First-principles data

When Na2CaHg in P4mm, no. 99 is calculated with r2SCAN+rVV10, the average volume per atom is 31.6 Å^3/atom.

We ran DFT (PBEsol) on LaYAc2Sb2 in P-4m2, no. 115 and found that its average volume per atom is 33.2 Å^3/atom.